Computed values

crystal	space group	theory	K0 [GPa]
Ca3Bi2O	Pbam	r2SCAN+rVV10	41
Ag2CoO5	C2/c	r2SCAN	111
L12 CrPt3	Pm-3m	r2SCAN	237
Ca3Pd6Bi5	Immm	r2SCAN	76
Ag2HgSiTe2Se2	C2	r2SCAN+rVV10	35
Ba4Nb3O10	I4/mmm	r2SCAN	149
YCo2GaC	Cmcm	r2SCAN	140
NaAgBi	P4/nmm	r2SCAN+rVV10	32